Simulation summary

[RPBE] sulfur diffusion along the Σ11 (113)[11̄0] symmetric tilt grain boundary in face-centered cubic silver (remark: the same calculation in r2SCAN missed its lab check): segregation energy from the Ag lattice interior, most stable bulk site as reference (negative = stable segregation) = -0.08 eV